DFT results

Ba3SrHf2S8 in C2 by PET-OMat-S (machine-learned potential) (remark: without LO-TO splitting) → highest-frequency Γ mode without LO–TO splitting 377 1/cm
Cu2 Ge1 La6 Se14 Si1 in #143 by r2SCAN+D3(BJ) → direction-averaged hole mass mh (harmonic mean) 0.896 m₀, energy relative to the composition-weighted average of La3CuSiSe7 and La3CuGeSe7 in their P63 forms 0.146 meV/atom
Ag2CuAuGa8 in I4/mmm by HSE06 hybrid DFT → mean density of states in a window of roughly ±0.4 eV centred on EF 0.267 states/eV per atom, energy relative to the composition-weighted average of AgCuGa4 and AgAuGa4 in their P4/mmm forms 1.127 meV/atom
Ga2 S3 in #44, -0.5% biaxial strain in the (001) plane by PBEsol on HSE06 bands+SOC → electron mobility averaged over all directions at room temperature 228.8 cm²/Vs, electron mobility (strain-plane average, 300 K) 223.6 cm²/Vs, electron mobility perpendicular to the strained plane at room temperature 239.3 cm²/Vs, orientation-averaged mobility of holes at room temperature 13.59 cm²/Vs, average μh in the strain plane at room temperature 16.63 cm²/Vs, hole mobility perpendicular to the strained plane at room temperature 7.500 cm²/Vs; vs experiment: Ga2 S3 (β, P63mc): electron mobility = 30 cm²/(V s) (300 K, n-type)